DFT results

[rev-vdW-DF2] Si(001)-2×1 with all other surface sites capped by H, band of the scissor of SiH2 bonded to Cl and Ge (one mode per cell) at the reacting site after the step SiH2Cl2(g) → SiH2Cl* + Cl* (at the two atoms of one dimer (bare Si and bare Ge)), 2.4 nm² cell (remark: the product may have lower forms): harmonic wavenumber = 893 cm-1
[LDA on rescaled PBEsol geometries] Rh in Fm-3m, A step (close-packed, with a square microfacet) on the (111) surface, unreconstructed, one layer high, from the vicinal (335) surface with terraces 8.5 Å wide (remark: the same calculation in r2SCAN+rVV10 missed its lab check): step formation energy per period = 592 meV, step formation energy per length = 222.9 meV/Å
[r2SCAN + T-matrix and Boltzmann transport] wurtzite AlN in P63mc, substitutional nickel impurity at the aluminum site, neutral, 3 unpaired electrons, 1e20 defects/cm³ (remark: this method missed its lab check; leaves out scattering by the defect's spin or reorientation): mean phonon-defect scattering rate from the mass change alone (2 THz) = 0.18 ns⁻¹, mean phonon-defect scattering rate from the mass change alone (3 THz) = 1.1 ns⁻¹, mean phonon-defect scattering rate from the mass change alone (4 THz) = 4.7 ns⁻¹, mean phonon-defect scattering rate from the mass change alone (6 THz) = 70 ns⁻¹, mean phonon-defect scattering rate from the mass change alone (8 THz) = 55 ns⁻¹, mean phonon-defect scattering rate from the mass change alone (12 THz) = 44 ns⁻¹
[harmonic transition-state theory on r2SCAN+rVV10//rev-vdW-DF2] scission of surface-bound SiH(CH3)3 into surface-bound SiH(CH3)2 and CH3 on Ir(111) (remark: the same calculation in rev-vdW-DF2 missed its lab check on barriers; it probably has a faster way to split): log10 of the forward rate constant in s⁻¹ (200 °C) = 0.8, log10 of the forward rate constant in s⁻¹ (300 °C) = 2.6, log10 of the forward rate constant in s⁻¹ (400 °C) = 3.8, log10 of the backward rate constant in s⁻¹ (300 °C, per site at unit coverages) = -5.5, log10 of the reaction probability per collision from the gas (300 °C) = -7.6
[transition-state theory on rev-vdW-DF2//r2SCAN+rVV10] bare Ru(0001), trichloro(cyclopentadienyl)hafnium adsorbed, 1.01 nm² cell (remark: this method missed its lab check on desorption; the adsorbed molecule has a nearly broken bond): Arrhenius activation energy of molecular desorption (250 °C) = 3.03 eV, log10 of the rate constant of molecular desorption in s⁻¹ (150 °C) = -17.3, log10 of the rate constant of molecular desorption in s⁻¹ (250 °C) = -10.4, log10 of the rate constant of molecular desorption in s⁻¹ (350 °C) = -5.7, log10 of the rate constant of molecular desorption in s⁻¹ (450 °C) = -2.4
[ωB97M-V//r2SCAN+rVV10] α-cristobalite SiO2(101) with 4.9 single Si-OH groups per nm², reaction O-Sn(NMe2)3* + OH → O-Sn(NMe2)2(OH)* + NMe2 (ligand's substitution by a radical; following O-H* + Sn(NMe2)4 → O-Sn(NMe2)3* + HNMe2; the grafted Sn is bonded to one O of the surface), 1.63 nm² cell (remark: not checked against measurements; an electron probably moves on adsorption; the surface has already gained unpaired spins): adsorption energy before reaction (negative if bound) = -1.97 eV
[ωB97M-V//r2SCAN+rVV10 with a CCSD(T) cluster correction] hydrogen-covered (0001) face of 4H-SiC with bilayer-high surface steps, reaction SiCl2(g) + H* → SiHCl2* (insertion in a surface bond) at a surface C atom at a step's edge, 2.62 nm² cell (remark: not checked against measurements): activation barrier (from the adsorbed state) = 2.31 eV, transition-state energy (relative to the separated reactants) = 1.85 eV, reverse barrier = 3.19 eV, overall barrier (largest rise from any state to a later one) = 2.31 eV
[r2SCAN with HSE06 band edges] Al7 Ga1 N8 in Cm, substitutional platinum impurity at the aluminum site, an ordered alloy, on the 2a site with 4 N neighbours at a mean 1.90 Å, in the growth that favours it most, with chemical potentials relative to the elements of -1.36 eV for Pt and -2.23 eV for Al (remark: an unsure finite-size correction; not checked against measurements): formation energy with Fermi level at valence band top (charge +3) = 4.44 eV, formation energy with Fermi level at valence band top (charge -3) = 17.80 eV